Relaxed structures from a DFT study of these cases:
- a 2-atom Rh cluster on Ge(100)-(2×1), with one H on each dimer atom
- a single Rh adatom on Ge(100)-(2×1), with one H on each dimer atom
- a 3-atom Rh cluster on Ge(100)-(2×1), with one H on each dimer atom

They can include metastable forms and reference structures, such as a clean host or a free molecule. Learned potentials proposed many of the starting structures, and made any amorphous part.

A slab (Ge56H24Rh, net moment 1 μB), relaxed in r2SCAN+rVV10 with the first 32 atoms held:
81
Lattice="11.3135 0 0 0 11.3135 0 0 0 29.2" pbc="T T F"
H 3.676 0.85 2.007
H 9.33 0.848 2
H 4.807 1.982 2.007
H 10.466 1.984 2
H 0.845 3.676 2
H 6.504 3.679 2.007
H 1.981 4.812 2
H 7.635 4.81 2.007
H 3.673 6.505 2
H 9.332 6.507 2.007
H 4.81 7.641 2
H 10.464 7.638 2.007
H 0.847 9.335 2.007
H 6.502 9.333 2
H 1.979 10.467 2.007
H 7.638 10.469 2
Ge 2.827 0.002 2.937
Ge 8.484 0.002 2.937
Ge -0.001 2.83 2.937
Ge 5.656 2.83 2.937
Ge 2.827 5.659 2.937
Ge 8.484 5.659 2.937
Ge -0.001 8.487 2.937
Ge 5.656 8.487 2.937
Ge 1.413 1.416 4.352
Ge 7.07 1.416 4.352
Ge 4.241 4.244 4.352
Ge 9.898 4.244 4.352
Ge 1.413 7.073 4.352
Ge 7.07 7.073 4.352
Ge 4.241 9.901 4.352
Ge 9.898 9.901 4.352
Ge 0.019 5.638 5.745
Ge 11.287 0.034 5.759
Ge 2.835 2.823 5.763
Ge 8.498 2.824 5.754
Ge 5.623 5.684 5.759
Ge 2.833 8.472 5.755
Ge 8.476 8.495 5.769
Ge 5.691 11.28 5.763
Ge 4.262 1.395 7.107
Ge 7.06 4.25 7.085
Ge 9.913 7.058 7.109
Ge 1.408 9.911 7.085
Ge 1.412 4.24 7.201
Ge 9.872 1.425 7.254
Ge 4.231 7.096 7.254
Ge 7.082 9.887 7.268
Ge 5.696 2.802 8.456
Ge 8.463 5.66 8.454
Ge 11.311 8.508 8.455
Ge 2.856 11.274 8.456
Ge 8.489 0.004 8.73
Ge 0.071 2.733 8.688
Ge 2.923 5.585 8.69
Ge 5.652 8.48 8.73
Rh 0.778 4.881 9.685
Ge 1.526 1.275 10.012
Ge 7.003 1.48 10.028
Ge 4.383 4.132 10.014
Ge 7.132 6.977 10.006
Ge 9.993 9.838 10.007
Ge 4.18 9.969 10.028
Ge 9.741 4.365 10.065
Ge 1.293 7.233 10.068
Ge 8.983 7.986 11.236
Ge 5.128 0.53 11.277
Ge 3.36 2.297 11.26
Ge 7.96 3.318 11.326
Ge 6.215 5.104 11.298
Ge 2.341 9.014 11.327
Ge 0.554 10.757 11.298
Ge 10.73 6.247 11.404
H 5.517 0.142 12.714
H 2.974 2.682 12.698
H 5.81 5.495 12.729
H 8.614 8.354 12.686
H 0.163 11.164 12.728
H 8.351 2.928 12.761
H 2.73 8.622 12.762
H 11.049 5.921 12.87

A slab (Ge56H24Rh), relaxed in PBEsol with the first 32 atoms held:
81
Lattice="11.3135 0 0 0 11.3135 0 0 0 29.2" pbc="T T F"
H 3.676 0.85 2.007
H 9.33 0.848 2
H 4.807 1.982 2.007
H 10.466 1.984 2
H 0.845 3.676 2
H 6.504 3.679 2.007
H 1.981 4.812 2
H 7.635 4.81 2.007
H 3.673 6.505 2
H 9.332 6.507 2.007
H 4.81 7.641 2
H 10.464 7.638 2.007
H 0.847 9.335 2.007
H 6.502 9.333 2
H 1.979 10.467 2.007
H 7.638 10.469 2
Ge 2.827 0.002 2.937
Ge 8.484 0.002 2.937
Ge -0.001 2.83 2.937
Ge 5.656 2.83 2.937
Ge 2.827 5.659 2.937
Ge 8.484 5.659 2.937
Ge -0.001 8.487 2.937
Ge 5.656 8.487 2.937
Ge 1.413 1.416 4.352
Ge 7.07 1.416 4.352
Ge 4.241 4.244 4.352
Ge 9.898 4.244 4.352
Ge 1.413 7.073 4.352
Ge 7.07 7.073 4.352
Ge 4.241 9.901 4.352
Ge 9.898 9.901 4.352
Ge 11.292 0.028 5.744
Ge 5.629 5.679 5.743
Ge 8.5 2.821 5.762
Ge 2.8 2.857 5.808
Ge 0.013 5.644 5.755
Ge 2.836 8.471 5.762
Ge 8.477 8.494 5.79
Ge 5.677 11.294 5.78
Ge 4.247 1.41 7.138
Ge 7.047 4.245 7.082
Ge 9.92 7.051 7.147
Ge 1.412 9.923 7.083
Ge 9.904 1.416 7.231
Ge 4.243 7.068 7.231
Ge 1.378 4.283 7.269
Ge 7.074 9.897 7.283
Ge 5.696 2.815 8.492
Ge 8.461 5.621 8.471
Ge 0.036 8.509 8.472
Ge 2.842 11.275 8.492
Ge 8.51 0.01 8.756
Ge 11.3 2.703 8.807
Ge 2.954 5.673 8.806
Ge 5.647 8.462 8.756
Rh 0.653 5.005 9.584
Ge 9.7 4.194 10.004
Ge 7.154 6.962 10.036
Ge 1.464 7.269 10.004
Ge 10.01 9.816 10.037
Ge 1.514 1.264 10.069
Ge 7.018 1.492 10.065
Ge 4.393 4.144 10.068
Ge 4.165 9.953 10.065
Ge 5.123 0.534 11.299
Ge 3.358 2.299 11.303
Ge 10.773 6.191 11.337
Ge 9.038 7.932 11.265
Ge 7.934 3.342 11.422
Ge 6.214 5.123 11.364
Ge 2.316 9.035 11.422
Ge 0.535 10.755 11.365
H 8.685 8.284 12.734
H 5.504 0.153 12.754
H 2.986 2.672 12.761
H 5.814 5.529 12.804
H 11.096 5.866 12.82
H 0.13 11.155 12.805
H 8.358 2.935 12.855
H 2.723 8.612 12.855

A slab (Ge56H24Rh), relaxed in rev-vdW-DF2 with the first 32 atoms held:
81
Lattice="11.3135 0 0 0 11.3135 0 0 0 29.2" pbc="T T F"
H 3.676 0.85 2.007
H 9.33 0.848 2
H 4.807 1.982 2.007
H 10.466 1.984 2
H 0.845 3.676 2
H 6.504 3.679 2.007
H 1.981 4.812 2
H 7.635 4.81 2.007
H 3.673 6.505 2
H 9.332 6.507 2.007
H 4.81 7.641 2
H 10.464 7.638 2.007
H 0.847 9.335 2.007
H 6.502 9.333 2
H 1.979 10.467 2.007
H 7.638 10.469 2
Ge 2.827 0.002 2.937
Ge 8.484 0.002 2.937
Ge -0.001 2.83 2.937
Ge 5.656 2.83 2.937
Ge 2.827 5.659 2.937
Ge 8.484 5.659 2.937
Ge -0.001 8.487 2.937
Ge 5.656 8.487 2.937
Ge 1.413 1.416 4.352
Ge 7.07 1.416 4.352
Ge 4.241 4.244 4.352
Ge 9.898 4.244 4.352
Ge 1.413 7.073 4.352
Ge 7.07 7.073 4.352
Ge 4.241 9.901 4.352
Ge 9.898 9.901 4.352
Ge 11.29 0.032 5.775
Ge 8.495 2.825 5.795
Ge 2.795 2.863 5.826
Ge 0.012 5.645 5.799
Ge 5.626 5.681 5.774
Ge 2.832 8.475 5.795
Ge 8.472 8.499 5.814
Ge 5.671 11.3 5.807
Ge 7.041 4.249 7.147
Ge 1.408 9.93 7.147
Ge 4.239 1.419 7.188
Ge 9.909 7.061 7.201
Ge 9.894 1.413 7.29
Ge 1.377 4.278 7.348
Ge 4.243 7.075 7.29
Ge 7.068 9.903 7.332
Ge 5.681 2.819 8.58
Ge 8.449 5.641 8.557
Ge 0.015 8.523 8.557
Ge 2.839 11.289 8.58
Ge 8.496 0.013 8.844
Ge 5.644 8.474 8.843
Ge 11.305 2.752 8.859
Ge 2.903 5.665 8.86
Rh 0.644 5.012 9.934
Ge 9.688 4.214 10.108
Ge 1.444 7.285 10.107
Ge 1.496 1.295 10.164
Ge 7.003 1.493 10.181
Ge 4.362 4.161 10.165
Ge 7.148 6.978 10.159
Ge 9.992 9.823 10.159
Ge 4.166 9.968 10.181
Ge 3.328 2.329 11.45
Ge 9.015 7.956 11.449
Ge 5.114 0.544 11.461
Ge 6.181 5.14 11.499
Ge 0.517 10.79 11.499
Ge 7.93 3.348 11.558
Ge 10.771 6.212 11.627
Ge 2.311 9.043 11.557
H 5.517 0.14 12.911
H 2.931 2.726 12.901
H 5.764 5.557 12.939
H 8.594 8.378 12.888
H 0.101 11.207 12.939
H 8.371 2.929 12.989
H 2.728 8.6 12.989
H 11.045 5.944 13.14

A slab (Ge56H24Rh2), relaxed in r2SCAN+rVV10 with the first 32 atoms held:
82
Lattice="11.3135 0 0 0 11.3135 0 0 0 29.2" pbc="T T F"
H 3.676 0.85 2.007
H 9.33 0.848 2
H 4.807 1.982 2.007
H 10.466 1.984 2
H 0.845 3.676 2
H 6.504 3.679 2.007
H 1.981 4.812 2
H 7.635 4.81 2.007
H 3.673 6.505 2
H 9.332 6.507 2.007
H 4.81 7.641 2
H 10.464 7.638 2.007
H 0.847 9.335 2.007
H 6.502 9.333 2
H 1.979 10.467 2.007
H 7.638 10.469 2
Ge 2.827 0.002 2.937
Ge 8.484 0.002 2.937
Ge -0.001 2.83 2.937
Ge 5.656 2.83 2.937
Ge 2.827 5.659 2.937
Ge 8.484 5.659 2.937
Ge -0.001 8.487 2.937
Ge 5.656 8.487 2.937
Ge 1.413 1.416 4.352
Ge 7.07 1.416 4.352
Ge 4.241 4.244 4.352
Ge 9.898 4.244 4.352
Ge 1.413 7.073 4.352
Ge 7.07 7.073 4.352
Ge 4.241 9.901 4.352
Ge 9.898 9.901 4.352
Ge 5.658 11.303 5.75
Ge 8.496 2.827 5.75
Ge 2.807 2.857 5.758
Ge 0.01 5.647 5.751
Ge 5.628 5.679 5.758
Ge 2.838 8.476 5.752
Ge 8.498 8.501 5.778
Ge 11.298 11.301 5.777
Ge 4.224 1.416 7.1
Ge 7.069 4.263 7.1
Ge 9.894 1.432 7.208
Ge 1.378 4.24 7.24
Ge 4.245 7.108 7.24
Ge 9.97 7.091 7.155
Ge 1.394 9.829 7.155
Ge 7.054 9.905 7.208
Ge 5.643 2.843 8.443
Ge 8.518 5.667 8.464
Ge 2.819 11.281 8.464
Ge 8.445 0.041 8.61
Ge 11.297 2.815 8.713
Ge 2.752 5.733 8.676
Ge 0.142 8.344 8.705
Ge 5.67 8.502 8.713
Rh 0.413 6.038 9.808
Rh 2.448 8.072 9.808
Ge 9.902 9.897 9.918
Ge 1.48 1.315 10.004
Ge 6.982 1.504 9.999
Ge 4.293 4.193 9.999
Ge 9.909 4.408 10.03
Ge 7.172 7.006 10.004
Ge 4.078 9.89 10.03
Ge 5.078 0.492 11.271
Ge 3.342 2.297 11.254
Ge 7.994 3.408 11.271
Ge 6.189 5.144 11.255
Ge 2.255 6.231 11.34
Ge 8.793 8.277 11.335
Ge 0.209 11.006 11.334
Ge 10.882 7.084 11.854
Ge 1.402 8.917 11.854
H 10.913 0.326 12.599
H 8.16 8.888 12.599
H 5.48 0.17 12.722
H 2.972 2.672 12.7
H 8.316 3.006 12.722
H 5.814 5.514 12.7
H 10.754 6.277 13.164
H 2.209 9.045 13.164

A slab (Ge56H24Rh2), relaxed in PBEsol with the first 32 atoms held:
82
Lattice="11.3135 0 0 0 11.3135 0 0 0 29.2" pbc="T T F"
H 3.676 0.85 2.007
H 9.33 0.848 2
H 4.807 1.982 2.007
H 10.466 1.984 2
H 0.845 3.676 2
H 6.504 3.679 2.007
H 1.981 4.812 2
H 7.635 4.81 2.007
H 3.673 6.505 2
H 9.332 6.507 2.007
H 4.81 7.641 2
H 10.464 7.638 2.007
H 0.847 9.335 2.007
H 6.502 9.333 2
H 1.979 10.467 2.007
H 7.638 10.469 2
Ge 2.827 0.002 2.937
Ge 8.484 0.002 2.937
Ge -0.001 2.83 2.937
Ge 5.656 2.83 2.937
Ge 2.827 5.659 2.937
Ge 8.484 5.659 2.937
Ge -0.001 8.487 2.937
Ge 5.656 8.487 2.937
Ge 1.413 1.416 4.352
Ge 7.07 1.416 4.352
Ge 4.241 4.244 4.352
Ge 9.898 4.244 4.352
Ge 1.413 7.073 4.352
Ge 7.07 7.073 4.352
Ge 4.241 9.901 4.352
Ge 9.898 9.901 4.352
Ge 8.495 2.827 5.757
Ge 2.804 2.86 5.764
Ge 0.009 5.648 5.755
Ge 5.625 5.681 5.764
Ge 2.838 8.477 5.755
Ge 8.5 8.501 5.784
Ge 5.658 11.305 5.757
Ge 11.298 11.299 5.784
Ge 4.222 1.419 7.113
Ge 7.067 4.264 7.113
Ge 9.896 1.432 7.22
Ge 9.979 7.095 7.169
Ge 1.39 9.82 7.169
Ge 7.054 9.904 7.22
Ge 1.369 4.241 7.252
Ge 4.246 7.116 7.251
Ge 5.639 2.847 8.465
Ge 8.516 5.675 8.476
Ge 2.811 11.283 8.477
Ge 8.446 0.04 8.628
Ge 11.292 2.821 8.735
Ge 2.746 5.74 8.676
Ge 0.15 8.336 8.737
Ge 5.665 8.507 8.735
Rh 0.42 6.031 9.765
Rh 2.454 8.066 9.766
Ge 9.908 9.892 9.947
Ge 1.476 1.314 10.028
Ge 6.98 1.506 10.022
Ge 4.283 4.203 10.023
Ge 9.912 4.425 10.045
Ge 7.172 7.01 10.028
Ge 4.061 9.887 10.045
Ge 5.068 0.491 11.289
Ge 3.34 2.299 11.275
Ge 7.994 3.418 11.289
Ge 6.187 5.146 11.275
Ge 2.268 6.217 11.318
Ge 8.811 8.259 11.364
Ge 0.227 10.989 11.365
Ge 10.908 7.05 11.824
Ge 1.435 8.892 11.825
H 10.947 0.286 12.662
H 2.971 2.669 12.735
H 5.816 5.515 12.735
H 8.2 8.852 12.662
H 5.465 0.159 12.753
H 8.326 3.021 12.753
H 10.801 6.234 13.145
H 2.251 8.998 13.146

A slab (Ge56H24Rh2), relaxed in rev-vdW-DF2 with the first 32 atoms held:
82
Lattice="11.3135 0 0 0 11.3135 0 0 0 29.2" pbc="T T F"
H 3.676 0.85 2.007
H 9.33 0.848 2
H 4.807 1.982 2.007
H 10.466 1.984 2
H 0.845 3.676 2
H 6.504 3.679 2.007
H 1.981 4.812 2
H 7.635 4.81 2.007
H 3.673 6.505 2
H 9.332 6.507 2.007
H 4.81 7.641 2
H 10.464 7.638 2.007
H 0.847 9.335 2.007
H 6.502 9.333 2
H 1.979 10.467 2.007
H 7.638 10.469 2
Ge 2.827 0.002 2.937
Ge 8.484 0.002 2.937
Ge -0.001 2.83 2.937
Ge 5.656 2.83 2.937
Ge 2.827 5.659 2.937
Ge 8.484 5.659 2.937
Ge -0.001 8.487 2.937
Ge 5.656 8.487 2.937
Ge 1.413 1.416 4.352
Ge 7.07 1.416 4.352
Ge 4.241 4.244 4.352
Ge 9.898 4.244 4.352
Ge 1.413 7.073 4.352
Ge 7.07 7.073 4.352
Ge 4.241 9.901 4.352
Ge 9.898 9.901 4.352
Ge 8.494 2.829 5.785
Ge 2.81 2.855 5.795
Ge 0.007 5.65 5.786
Ge 5.63 5.676 5.794
Ge 2.835 8.478 5.787
Ge 8.503 8.497 5.813
Ge 5.657 11.305 5.785
Ge 11.303 11.296 5.813
Ge 4.22 1.411 7.178
Ge 7.074 4.266 7.178
Ge 9.981 7.098 7.235
Ge 1.387 9.819 7.235
Ge 9.9 1.435 7.27
Ge 1.376 4.241 7.301
Ge 4.245 7.109 7.301
Ge 7.05 9.899 7.27
Ge 5.646 2.839 8.551
Ge 8.527 5.671 8.577
Ge 2.815 11.272 8.577
Ge 8.448 0.038 8.695
Ge 11.295 2.824 8.811
Ge 2.736 5.75 8.765
Ge 0.152 8.334 8.835
Ge 5.662 8.504 8.811
Rh 0.423 6.031 9.947
Rh 2.455 8.062 9.947
Ge 1.476 1.324 10.137
Ge 6.991 1.495 10.138
Ge 4.283 4.202 10.126
Ge 7.162 7.009 10.137
Ge 9.9 9.899 10.054
Ge 9.919 4.41 10.182
Ge 4.075 9.88 10.182
Ge 5.085 0.485 11.448
Ge 3.334 2.309 11.424
Ge 8 3.401 11.448
Ge 6.176 5.152 11.423
Ge 2.291 6.194 11.495
Ge 8.778 8.284 11.502
Ge 0.202 11.021 11.502
Ge 10.883 7.064 12.019
Ge 1.421 8.915 12.019
H 10.888 0.343 12.78
H 8.142 8.912 12.78
H 5.505 0.138 12.909
H 2.946 2.701 12.881
H 8.348 2.982 12.909
H 5.784 5.54 12.88
H 10.761 6.238 13.34
H 2.248 9.037 13.34
